First-principles data

We ran PBEsol+DMFT on orthorhombic NbWSi (space group Fmmm) and found that its largest lasting moment of a d shell in the paramagnet is 0.131 μB, its largest instantaneous moment of a d shell is 1.725 μB and its mass enhancement of the quasiparticles is 1.050.
When cubic Fe$_{2}$CoPb (space group F$\bar{4}$3m) is calculated with PBEsol+DMFT, the largest lasting moment of a d shell in the paramagnet is 2.607 μB and the largest instantaneous moment of a d shell is 2.784 μB.